rutile germanium(IV) oxide [P42/mnm, tetragonal] (at 8 GPa) was studied in BLYP+D3, where its CBM effective mass equals 0.19 m0.
Mo1 Ru1 Ta1 W1 [F-43m, cubic] (+3% biaxial strain in the (001) plane) was studied in PBEsol, where its average DOS within approximately ±0.2 eV of the Fermi level equals 0.842 states/eV per atom, its avg. Fermi velocity vF equals 3.555 10⁵ m/s, its strain-induced change in total energy equals 40.36 meV atom⁻¹ and its mean in-plane stress (negative in compression) equals 13.45 GPa.
Within PBEsol, Co3 Fe2 Pt3 [P-4m2, tetragonal] (+2.4% uniaxial strain along [001]) is found to have a total magnetic moment per atom of 1.5 μB/atom.
Al1 B7 N8 [Cm, monoclinic] was studied in HSE06@PBE, where its calculated minimum direct band gap equals 3.742 eV.